Computed values

According to r2SCAN meta-GGA, Ta in Im-3m (in shear on (112) along [-1-11], other stresses relaxed) (remark: past the first instability in r2SCAN) has a lowest phonon frequency on a small supercell's q-grid at shear strain γ = 17.5% (zone-center acoustic modes omitted, negative for an unstable mode) of -0.76 THz.

At the r2SCAN meta-GGA level, platinum (Pt) in Fm3̄m ((001)[110] shear loading, all other σij = 0) (remark: a lower, probably false magnetic state was set aside) shows a lowest phonon frequency on a small supercell's q-grid at shear strain γ = 3.5% (zone-center acoustic modes omitted, negative for an unstable mode) of 1.91 THz.

According to r2SCAN meta-GGA, silicon carbide (SiC) in F4̄3m (under uniaxial tension along [110], all other stress components relaxed) has a min. phonon freq. (22.5% tensile strain, small-supercell q-points, excl. Γ acoustic modes, imaginary if < 0) of 7.01 THz.

At the r2SCAN meta-GGA level, lithium tantalate (LiTaO₃) in R3c (structure type LiNbO₃, tensile axis ∥ [101̄1], other σij = 0) (remark: past the first instability in r2SCAN) shows a min. phonon freq. (15% tensile strain, small-supercell q-points, excl. Γ acoustic modes, imaginary if < 0) of 2.22 THz and a min. phonon freq. (17.5% tensile strain, small-supercell q-points, excl. Γ acoustic modes, imaginary if < 0) of 2.05 THz.